First-principles data

Within r2SCAN, HfO$_2$:La (6.25 cat%) in the monoclinic P21/c phase with compensating V_O on 1.56% of sites (stress-free, one quasi-random Hf30La2O63 cell) is found to have a mean static permittivity (at fixed strain) of 18.5, a lowest principal static permittivity (at fixed strain) of 15.6, a middle principal static permittivity (at fixed strain) of 19.4 and a highest principal static permittivity (at fixed strain) of 20.7.

(Be, Sb) co-doped rutile TiO$_2$ with 1 Be and 2 Sb on Ti sites in 8 formula units (lowest arrangement found, stress-free, space group P1, the ideal rutile cell's axes a ≤ b, single domain at 0 K and fixed strain) was studied in LDA (remark: the same calculation in r2SCAN+rVV10 missed its lab check; the rutile cell is partly reconstructed; the cell is polar, so this may be a frozen ferroelectric's response; undoped rutile TiO2 comes out much too soft), where its mean static permittivity equals 35.1, its static permittivity along a equals 32.4, its static permittivity along b equals 37.4 and its static permittivity along c equals 35.6.